compound & symmetry & system & functional & result \\
\hline
Li4TaBiNb2O12 & R3 & - & HSEsol & theoretical E$_{gap}$ 3.3 eV \\
L10 AuAg & P4/mmm & (101) surface, 14.4 Å film & DFT-PBE & work function φ 4.8 eV \\